[r2SCAN+rVV10] WMo2Se4S2 in P3m1: density = 6.85 g/cm³
[r2SCAN] Zr2RhGa2 in P4/mbm: density = 8.01 g/cm³
[r2SCAN] Hf2NiRhCu2Al2 in P-4m2: density = 9.90 g/cm³
[r2SCAN] RbH2PO4 in I-42d: density = 2.91 g/cm³ [experiment: density 2.8 g/cm³ (tetragonal, single crystal, 298 K)]
[r2SCAN+U] Sr3Ti2O6 in Immm: density = 4.86 g/cm³
[r2SCAN+rVV10] C3N in Cmmm: density = 1.68 g/cm³
[r2SCAN] Zr3Pd2 in P4/mbm (remark: elastically unstable): density = 8.16 g/cm³
[r2SCAN] YCo3Al2 in P6/mmm: density = 6.00 g/cm³
[r2SCAN] Ag2Zn5Ga in I4mm: density = 8.31 g/cm³
[r2SCAN] BaCu3InS4 in Ama2: density = 4.99 g/cm³
[r2SCAN] Ag2H2P2O7 in Fddd: density = 4.35 g/cm³
[r2SCAN] CoNiPt6 in P4/mmm: density = 18.6 g/cm³